{"compound": "Sc(Me-amd)Cp2 adsorbed on Al/Sc-terminated Al3Sc(111) precovered with 10.3 Sc per nm²", "system": "2.03 nm² cell, Me-amd: N,N'-dimethylacetamidinate", "method": "r²SCAN+rVV10//rev-vdW-DF2", "remark": "the same calculation in rev-vdW-DF2 missed its lab check on clean surfaces; may include the slab's own magnetism; the program warned about an electronic state; an adsorbate's ring lies on the surface, and has nearly left its metal; an adsorbed state may be short-lived; it may split as it lands", "adsorption energy (negative if bound) [eV]": -4.17}
{"compound": "a regular Ge-Ge bond with added H near the interface of GeO2 on Ge(001) (model 2)", "system": "0.0 Å into the Ge from interface 1", "method": "TASK", "remark": "one site in one model; a metastable level in HSE06; the same calculation in HSE06 missed its lab check", "transition level above valence band of Ge (0/-1) [eV]": 0.13}
{"compound": "CoSi₂", "space_group": "Fm3̄m, cubic", "system": "diffusion of interstitial helium, via kick-out of Co by He, at the rate-limiting saddle point for 3D diffusion, He coordinated by 8 Si and 6 Co, host Co off-lattice", "method": "DFT-r2SCAN", "Bader charge of He [e]": -0.12, "Bader volume of He [Å³]": 4.2}
{"compound": "anatase (TiO₂)", "system": "manganese dopant on a titanium site, net magnetization 2 μB (q = +1), 3 μB (q = 0)", "method": "DFT-r2SCAN", "remark": "the same atoms are lower as another defect; the spin is unsure; may be a broken-symmetry spin state; such energies were too low in their lab check", "vertical emission energy if radiative (electron capture at charge +1) [eV]": 1.46}
{"compound": "amorphous In-Zn oxide (In:Zn = 2:1)", "system": "O atom (bonded to 4 In at 2.13 to 2.40 Å), defect-free, quenched sample 7", "method": "r²SCAN with semicore states", "remark": "such values missed their lab check; a learned potential made the glass", "quadrupole coupling C_Q of ¹⁷O [MHz]": 2.10}
{"compound": "wurtzite BeO", "space_group": "P63mc", "system": "vacancy of Be next to interstitial H, charge 0, C1 symmetry, local vibrational mode: the only one, mainly a stretch of O-H", "method": "DFT-r2SCAN", "remark": "a nearby empty level may soften the modes too much", "harmonic wavenumber [cm-1]": 3363, "harmonic wavenumber (D in place of the defect's H) [cm-1]": 2448, "harmonic wavenumber (¹⁸O in place of ¹⁶O at an O 0.99 Å from the defect's H) [cm-1]": 3353}
{"compound": "gaseous AlMeI", "system": "name: iodo(methyl)aluminium", "method": "binary-encounter-Bethe (BEB) theory on G0W0 levels//ωB97X-D3(BJ)", "remark": "this method missed its lab check", "peak total electron-impact ionization cross section [Å²]": 12.6}
{"compound": "amorphous Al2O3 with 7.2 OH per nm²", "system": "Zr atom (in C12H33N4Zr; bonded to 4 N, and to O of the surface) of reacted Zr(NEtMe)4 (turned into C12H33N4Zr (with H from the slab, on O)), coverage 0.45 per nm²", "method": "PBEsol ΔSCF on r²SCAN+rVV10 geometries", "remark": "not checked against measurements; one small patch, and a learned potential made the glass; the surface is metastable, as it has a lower form; other products may be lower; less sure for a transition metal in a compound", "core-level Zr 3d5/2 binding-energy shift (relative to Zr bonded to 4 N in gaseous Zr(NEtMe)4) [eV]": 0.53}
{"compound": "HfB₂", "space_group": "P6/mmm, hexagonal", "system": "diffusion of interstitial hydrogen", "method": "r²SCAN+rVV10 on rescaled r²SCAN geometries", "remark": "not checked against measurements", "migration barrier for diffusion in three dimensions (without zero-point energy) [eV]": 1.35, "migration barrier for diffusion in three dimensions (with zero-point energy from r2SCAN) [eV]": 1.32}
{"compound": "BN", "space_group": "F-43m", "system": "O on N's site next to S on N's site, charge +1, spin 1/2, about Cs symmetry, nucleus: B with 3 N at 1.53 to 1.54 Å and 1 S at 1.79 Å, 2.95 Å from the atom with the most spin, mean of 2 alike", "method": "DFT-HSE06", "remark": "this charge is never the stable one; in a test radical the isotropic part was over 25% off the all-electron value", "isotropic ¹¹B hyperfine coupling a [MHz]": 6.52, "axial ¹¹B hyperfine coupling b (A∥ = a + 2b) [MHz]": 1.67}
{"compound": "in-plane F diffusion at the Ir(111)/TiN(111) coincidence interface (N-terminated TiN)", "system": "near-coincidence 16:13 cell, rotated through 13.9°, TiN layer under 0.8% and 0.8% in-plane strain", "method": "RPBE", "remark": "the same calculation in r2SCAN missed its lab check; an idealized interface", "energy of the substitutional F above the most stable state of F there [eV]": 0.00, "energy of the interstitial F above the most stable state of F there [eV]": 0.35}
{"compound": "monoclinic ZrO₂", "system": "copper dopant on a zirconium site, net magnetization 3 μB (q = +2), 2 μB (q = +1)", "method": "DFT-HSE06", "remark": "the same atoms are lower as another defect; the spin is unsure; from an extrapolated curve; such values missed their lab check", "relaxation energy (charge +2, from the geometry of charge +1) [eV]": 1.01, "Huang Rhys factor (charge +2, from the geometry of charge +1)": 26}
{"compound": "FeF₃(011̄2) surface at its five-coordinated site", "system": "reaction Fe* + 3 F* + 2 Sn(acac)2(g) → Fe vacancy + FeF(acac)2(g) + 2 SnF(acac)(g) at a top Fe atom (originally bonded to 5 F), 1.33 nm² surface cell", "method": "rev-vdW-DF2//r²SCAN+rVV10", "remark": "r2SCAN+rVV10 missed its lab check on which materials etch", "overall reaction energy per atom removed [eV]": 2.40}
{"compound": "amorphous In2O3", "system": "In atom (bonded to 5 O; 3.80 Å from the defect) at interstitial H (charge -1; as H on metal; nearest metals In at 2.1 Å, In at 2.2 Å, In at 2.4 Å, In at 2.5 Å and In at 3.2 Å)", "method": "DFT-r2SCAN", "remark": "such values missed their lab check, which had only other elements; a learned potential made the glass; usually not the lowest form at this charge; includes a lasting rearrangement of the glass", "quadrupole coupling C_Q of ¹¹⁵In [MHz]": -132, "field-gradient asymmetry η": 0.40}
{"compound": "WOF₄* → WF₄* + O* step on Si-terminated t-WSi₂(112) at a CH₃ precoverage of 4.8 nm⁻²", "system": "surface cell area 1.24 nm²", "method": "optB88-vdW//rev-vdW-DF2", "remark": "the same calculation in rev-vdW-DF2 missed its lab check on clean surfaces' barriers; the surface itself rearranges; the layer rearranges into a higher form than its reference, and a lower one may exist; a lower path may have been missed; DFT didn't follow the whole path", "activation barrier from the adsorbed reactant [eV]": 1.34, "energy of the transition state relative to the gas-phase reactant [eV]": 0.84}
{"compound": "(101) face of alpha-cristobalite SiO₂ carrying 4.9 hydroxyls per square nanometre as single silanols", "system": "O atom (in C2H7O3Si; bonded to 2 O) of the adsorbed product of the step O-SiHMe2* + O3 → O-SiMe2(OOOH)* (earlier: SiH2Me2 binds at O-H and loses H as H2), θ = 0.61 nm⁻²", "method": "HSE06 ΔSCF on r²SCAN+rVV10 geometries", "remark": "its lab check passed, but had no case like this; the product may have lower forms; less sure, as electrons probably drifted into a level that the hole pulls down", "core-level O 1s binding energy (from the vacuum level of the adsorbate-free surface, calibrated to one measured line) [eV]": 540.84, "core-level O 1s binding-energy shift (relative to the substrate's own line) [eV]": 2.89}
{"compound": "PtAl₂", "space_group": "Fm3̄m, cubic", "system": "tin dopant on an aluminum site", "method": "PBEsol on r²SCAN geometries", "remark": "not checked against measurements", "solution energy (against bulk Sn and bulk Al) [eV]": 0.71}
{"compound": "SiO₂/Si(001) (model 3)", "system": "Si vacancy with added 2 H (charge -1; spin moment 1 μB; 3.4 Å into the Si from the interface; nearest its centre are H at 1.0 Å, H at 1.0 Å and Si at 2.3 Å) in a stack", "method": "PBEsol on HSE06 geometries", "remark": "atoms' shifts narrowly missed their lab check; one small model of the interface", "initial-state Si 2p binding-energy shift caused by the defect (one atom 2.3 Å from the defect's centre) [eV]": -0.37, "initial-state Si 2p binding-energy shift caused by the defect (one atom 2.4 Å from the defect's centre, the lower in value of 2 sorts there) [eV]": -0.65, "initial-state Si 2p binding-energy shift caused by the defect (one atom 2.4 Å from the defect's centre, the higher in value of 2 sorts there) [eV]": -0.55, "initial-state Si 2p binding-energy shift caused by the defect (one atom 2.5 Å from the defect's centre) [eV]": -0.53, "initial-state Si 2p binding-energy shift caused by the defect (mean over 2 atoms 3.6 Å from the defect's centre) [eV]": -0.28, "initial-state Si 2p binding-energy shift caused by the defect (one atom 3.7 Å from the defect's centre, the lower in value of 2 sorts there) [eV]": -0.34}
{"compound": "polar Pca2₁ phase of HfO₂ with 12.5 cat.% Sc and compensating vacancies on 3.12% of O sites", "system": "film constrained in plane to the (001) net of the polar phase, biaxially strained by +2%, own lowest-energy orientation, alloy modeled by one Hf₂₈Sc₄O₆₂ SQS", "method": "r²SCAN+rVV10", "remark": "not checked against measurements", "energy relative to the polar Pca21 film [meV per formula unit]": -12.3}
{"compound": "amorphous InGaO_x (In/Ga = 1/5)", "system": "O atom (neighbours Ga at 1.91 Å (which has 5 O), In at 2.12 Å (6 O), In at 2.13 Å (5 O); 2.78 Å from the defect) at an O vacancy (charge 0; the missing O was bonded to 1 In and 2 Ga; nearest metals In at 1.5 Å, Ga at 1.8 Å, Ga at 2.5 Å, Ga at 3.4 Å and Ga at 3.7 Å), 1 eV line broadening, absolute energy scale set by the measured peak of ZnO", "method": "LAK with a full core hole on r²SCAN geometries", "remark": "not checked against measurements; a learned potential made the glass", "peak cross-section of the O K-edge absorption (1st of 4 peaks) [Mb]": 1.12, "peak cross-section of the O K-edge absorption (2nd of 4 peaks) [Mb]": 0.81, "peak cross-section of the O K-edge absorption (3rd of 4 peaks) [Mb]": 0.62, "peak cross-section of the O K-edge absorption (4th of 4 peaks) [Mb]": 0.54}
{"compound": "substrate-free HfO₂ film with a thickness of 6 cation layers, cut parallel to the (010) plane of the polar Pca21 crystal", "system": "polar axis c, 2×1 cell, bare, doped with 2 La for Hf and 1 O vacancy per 53 Å² cell, dopants in the second cation layer at the face with the higher vacuum level before doping", "method": "one-shot HSE06 on r²SCAN+rVV10 orbitals and geometries", "remark": "not checked against measurements", "solution energy (taking up hexagonal La2O3 and giving off monoclinic HfO2) [eV per La]": -0.587}
{"compound": "amorphous 1:2:1 indium-gallium-zinc oxide", "system": "Ga atom (bonded to 5 O at 1.83 to 2.04 Å), defect-free quenched configuration #5", "method": "r²SCAN with semicore states", "remark": "such values missed their lab check; a learned potential made the glass; the sign means little, as η is near 1", "quadrupole coupling C_Q of ⁷¹Ga [MHz]": -10.4}
{"compound": "gas-phase reaction Mo(MeCp)(CO)(NO) + C6H5OH → MoH(OC6H5)(MeCp)(CO)(NO)", "system": "second reactant: a molecular model of a phenolic hydroxyl; surface modeled: an oxidised carbon mask, or a resist", "method": "transition-state theory with Eckart tunneling on r²SCAN-D4//ωB97X-D3(BJ)", "remark": "not checked against measurements; overstated, as the saddle lies below the reactants", "log10 of the rate constant in cm³ molecule⁻¹ s⁻¹ (100 °C, high-pressure limit)": -10.6, "log10 of the rate constant in cm³ molecule⁻¹ s⁻¹ (200 °C, high-pressure limit)": -11.8, "log10 of the rate constant in cm³ molecule⁻¹ s⁻¹ (300 °C, high-pressure limit)": -12.5, "log10 of the rate constant in cm³ molecule⁻¹ s⁻¹ (400 °C, high-pressure limit)": -13.0}
{"compound": "Cu", "space_group": "Fm3̄m, cubic", "system": "scandium diffusing by the vacancy mechanism, on the Cu sublattice, in a pair with one Cu vacancy", "method": "optB86b-vdW on r²SCAN geometries", "remark": "not checked against measurements", "migration barrier (in all three dimensions) [eV]": 0.65, "top of the highest hop in which the guest moves (above the lowest guest-vacancy pair) [eV]": 0.23, "solute-vacancy binding energy (positive if they attract) [eV]": 0.23}
{"compound": "HF-mediated Ge–O bond cleavage in Ge(GeH₃)₂(OH)–OGeH₃ in water, a cluster model of germanium's native oxide", "system": "explicit solvation by 3 further H2O, 1 mol dm⁻³ etchant, by an associative mechanism", "method": "LC-ωPBE-D3(BJ)/SMD//B3LYP-D4", "remark": "this method missed its lab check", "Gibbs energy barrier at 25 °C (largest rise from the reactants or any minimum reached first) [kJ/mol]": 51.9, "log10 of the Eyring rate per bond in s⁻¹ (25 °C, 1 mol/L of etchant)": 3.7}
{"compound": "SrO", "space_group": "Fm-3m", "system": "cleavage on the (100) plane, cut between atomic planes 2.58 Å apart, with Sr and O outermost on both sides", "method": "DFT-r2SCAN", "remark": "on a k-mesh that may miss the band edges", "calculated band gap (at a rigid opening of 0.15 Å) [eV]": 3.78, "calculated band gap (at a rigid opening of 0.3 Å) [eV]": 3.73, "calculated band gap (at a rigid opening of 0.45 Å) [eV]": 3.69, "calculated band gap (at a rigid opening of 0.6 Å) [eV]": 3.66, "calculated band gap (at a rigid opening of 0.8 Å) [eV]": 3.63, "calculated band gap (at a rigid opening of 1.05 Å) [eV]": 3.57}
{"compound": "amorphous 4:1:1 indium-gallium-zinc oxide", "system": "In atom (bonded to 5 O at 2.06 to 2.20 Å), defect-free quenched configuration #7", "method": "r²SCAN with semicore states", "remark": "such values missed their lab check, which had only other elements; a learned potential made the glass", "quadrupole coupling C_Q of ¹¹⁵In [MHz]": 392}
{"compound": "otherwise clean AlSb(110) surface", "system": "reaction CH3* → CH3(g) (desorption of a radical) at a surface Al atom, with a bare neighbouring Sb atom, 1.61 nm² surface cell", "method": "r²SCAN+rVV10", "remark": "not checked against measurements", "desorption energy [eV]": 1.77}
{"compound": "Sb-site-doped GaSb (F-43m) with 2.7×10²⁰ C atoms per cm³ (1.56% of that sublattice)", "system": "neutral dopants in a periodic supercell, lattice constants fixed at the undoped r2SCAN+rVV10 values, without SOC", "method": "DFT-r2SCAN", "remark": "not checked against measurements", "energy of the conduction valley at L relative to the band edge (undoped host) [eV]": 0.194, "change on doping in the energy of the conduction valley at L relative to the band edge [eV]": 0.066, "energy of the conduction valley at 0.81 of the way from Γ to X relative to the band edge (undoped host) [eV]": 0.558, "change on doping in the energy of the conduction valley at 0.81 of the way from Γ to X relative to the band edge [eV]": 0.107}
{"compound": "AlN (wurtzite), Li content 4.17% and Si content 8.33% of cation sites", "system": "fully relaxed, one Al₄₂Si₄Li₂N₄₈ SQS, lowest unconstrained polarization switching pathway found for 48 f.u.", "method": "r²SCAN+rVV10", "volume per cation site (at the transition state) [Å³]": 20.93, "c/a ratio (at the transition state)": 1.615, "calculated band gap (at the transition state) [eV]": 3.73}
{"compound": "Ta in place of one Si atom 5.4 Å below the Si-terminated C49-TiSi2(021) surface", "system": "axes a < c < b", "method": "rev-vdW-DF2", "remark": "the real surface would probably be partly covered by its own adatoms", "height of Ta above the clean surface's top atoms [Å]": -5.68, "displacement of Ta from the lattice site [Å]": 0.65, "distance from Ta to the nearest Si [Å]": 2.65, "distance from Ta to the nearest Ti [Å]": 2.67, "Bader charge of Ta [e]": 0.33, "largest displacement of a host atom [Å]": 0.31}
{"compound": "reaction Al(EtCp)(CH3)2* → Al(EtCp)(CH3)* + CH3* on Al-terminated NiAl(100)", "method": "r²SCAN+rVV10//rev-vdW-DF2", "remark": "this method puts whole depositions too far uphill; an adsorbate's ring lies on the surface, and has nearly left its metal", "reaction energy (each species adsorbed separately) [eV]": -0.12}